First-principles data

PBE gives Nb4CN3 in No. 156 a cell parameter a of 3.218 Å, a c lattice constant of 11.96 Å, a density ρ of 6.588 g/cm3, an average nearest-neighbor distance of 2.005 Å, a minimum distance from Nb to its nearest neighbors of 1.977 Å and a longest Nb–neighbour distance in the first coordination sphere of 2.122 Å.
revPBE predicts that Ni2ZnPb in No. 225 (using the Ni2ZnGe cell parameters) has a magnetic moment of 0.0 μB/atom.
r2SCAN gives Sc2ZnSnO6 in No. 187 a theoretical direct gap E_g,dir of 0.768 eV.
CHGNet 0.3.0 (machine-learned potential) gives LaTiNO2 in I212121 a total-energy difference E − E_Imma of -23.19 meV per atom.